First-principles data

r2SCAN+rVV10 predicts that lithium and aluminum co-doped ZnO, rocksalt phase, at 8.33% and 8.33% of the cation sites, respectively (no applied stress, one SQS realization with cell contents Zn40Li4Al4O48) (remark: not checked against measurements) has a lattice constant a of 4.220 Å.
r2SCAN+rVV10 gives rock-salt MgO with 2 Zr for Mg and 4 Li for Mg in 16 formula units (lowest arrangement found, stress-free, space group C2/m, pseudocubic axes a ≤ b ≤ c) (remark: not checked against measurements) a lattice constant a of 4.235 Å, a lattice constant b of 4.243 Å, a lattice constant c of 4.243 Å, a volume per formula unit of 19.06 Å³ and a largest deviation of a cell angle from 90° of 0.2 degrees.
r2SCAN+rVV10 predicts that SrZrO3 (perovskite, 8 f.u. cell, 4 Hf in place of Zr) (one special quasirandom structure relaxed to zero stress, space group P-1, pseudocubic a ≤ b ≤ c) (remark: not checked against measurements) has a lattice constant a of 4.083 Å, a lattice constant b of 4.090 Å, a lattice constant c of 4.090 Å, a volume per formula unit of 68.30 Å³, a mean bond angle at the anions that join octahedra of 156.6 degrees and a largest deviation of a cell angle from 90° of 0.3 degrees.
r2SCAN+rVV10 predicts that polar orthorhombic (Pca21) HfO2 with Si on 3.12% of the cation sites and Ce on 3.12% of the cation sites (no applied stress, one SQS realization with cell contents Hf30SiCeO64) (remark: not checked against measurements) has a lattice constant a of 5.250 Å, a lattice constant b of 5.015 Å and a lattice constant c of 5.047 Å.
r2SCAN+rVV10 predicts that a coherent, periodic (111) multilayer of perovskite-phase BaTiO3 and CaTiO3 (2+2 cation planes per period, relaxed, R3 (#146), axes of the pseudocubic cell with a ≤ b ≤ c) (remark: not checked against measurements) has a lattice constant a of 3.918 Å, a lattice constant b of 3.919 Å, a lattice constant c of 3.919 Å, a volume per formula unit of 60.17 Å³, a mean bond angle at the anions that join octahedra of 165.4 degrees and a largest deviation of a cell angle from 90° of 0.1 degrees.
r²SCAN gives polar orthorhombic (Pca21) ZrO2 with S on 1.56% of the anion sites (stress-free, Zr32O63S cell) (remark: not checked against measurements) a lattice constant a of 5.303 Å, a lattice constant b of 5.090 Å and a lattice constant c of 5.106 Å.
r2SCAN+rVV10 gives TiO2:B,H (rutile, 1 B_Ti + 1 H_i in 16 f.u.) (most stable ordering identified (P1), optimized at zero stress, undistorted rutile axes labeled so that a ≤ b) (remark: not checked against measurements; the rutile cell can't hold a distortion that may lower it) a lattice constant a of 4.580 Å, a lattice constant b of 4.628 Å, a lattice constant c of 2.934 Å, a volume per formula unit of 31.09 Å³ and a largest deviation of a cell angle from 90° of 0.2 degrees.
r2SCAN+rVV10 predicts that Hf0.5Zr0.5O2 (polar orthorhombic Pca2₁) doped with Ho on 12.5% of the cation sublattice and charge-balanced by vacancies on 3.12% of O sites (no applied stress, one SQS realization with cell contents Hf14Zr14Ho4O62) (remark: not checked against measurements) has a lattice constant a of 5.256 Å, a lattice constant b of 5.078 Å and a lattice constant c of 5.125 Å.
GGA-PBEsol predicts that polar orthorhombic (Pca21) HfO2 with Mg on 6.25% of the cation sites and compensating vacancies on 3.12% of the O sites ((111) film at -2% biaxial strain, one quasi-random Hf30Mg2O62 cell) (remark: not checked against measurements) has a lattice constant a of 5.172 Å, a lattice constant b of 4.995 Å and a lattice constant c of 5.019 Å.
GGA-PBEsol gives Hf-doped layered hexagonal AlN with charge-compensating cation vacancies (Hf on 6.25%, vacancies on 2.08% of cation sites), layers held flat (epitaxially strained to the (0001) plane of the wurtzite phase at -1% biaxial strain, single Al44Hf3N48 SQS) (remark: not checked against measurements) a lattice constant a of 3.116 Å and a lattice constant c of 4.541 Å.
r²SCAN gives BAs [F-43m] (constant negative pressure, P = −2 GPa) a lattice constant a of 4.810 Å. In the lab, BAs (F-43m) at ambient pressure shows a = 4.777 Å.
GGA-PBEsol predicts that rutile TiO2 with 1 Pb for Ti and 2 F for O in 16 formula units (lowest arrangement found, stress-free, space group C2, the ideal rutile cell's axes a ≤ b) (remark: not checked against measurements; the rutile cell can't hold a distortion that may lower it) has a lattice constant a of 4.658 Å, a lattice constant b of 4.658 Å, a lattice constant c of 3.000 Å, a volume per formula unit of 32.53 Å³ and a largest deviation of a cell angle from 90° of 1.9 degrees.
r²SCAN gives Al0.67Sc0.33N:Zn,Hf (2.08 and 2.08 cat%, respectively), layered hexagonal structure with the layers fixed flat (no applied stress, one SQS realization with cell contents Al30Sc16HfZnN48) (remark: not checked against measurements) a lattice constant a of 3.444 Å and a lattice constant c of 4.315 Å.
r2SCAN+rVV10 gives rutile-phase TiO2 containing 2 In and 1 W in place of Ti atoms per 16 formula units (most stable ordering identified (P1), optimized at zero stress, undistorted rutile axes labeled so that a ≤ b) (remark: not checked against measurements; the rutile cell can't hold a distortion that may lower it) a lattice constant a of 4.628 Å, a lattice constant b of 4.643 Å, a lattice constant c of 3.000 Å, a volume per formula unit of 32.22 Å³ and a largest deviation of a cell angle from 90° of 0.7 degrees.
GGA-PBEsol predicts that sphalerite-structure AlN:(Mg,V) with 8.33 at.% Mg and 4.17 at.% V relative to all cations (no applied stress, one SQS realization with cell contents Al42Mg4V2N48) (remark: not checked against measurements) has a lattice constant a of 4.407 Å.
GGA-PBEsol gives ZrPtGa [P-62m] (remark: the lattice has imaginary phonons at 295 K in one or more functionals) a lattice constant a of 7.101 Å and a lattice constant c of 3.5555 Å.